DFT results

When polar orthorhombic (Pca21) Hf0.5Zr0.5O2 with Se on 3.12% of the anion sites (stress-free, Hf₁₆Zr₁₆O₆₂Se₂ SQS supercell, one configuration) is calculated with HSE (remark: not checked against measurements), the K_VRH is 199 GPa and the VRH shear modulus is 94 GPa.